Compound; Case; Theory; Remark; Weight of Mg-centered 3s orbitals in the relaxed anion's excess-electron orbital [%]; Fraction of the relaxed anion's excess-electron orbital outside the occupied free-atom shells [%]; rms radius of the added electron's orbital at the anion equilibrium geometry [angstrom]
gaseous MgCp(NHtBu); name: (tert-butylamido)(cyclopentadienyl)magnesium; ωB97M-V//ωB97X-D3(BJ); the ion is at best metastable; 52; 38; 3.1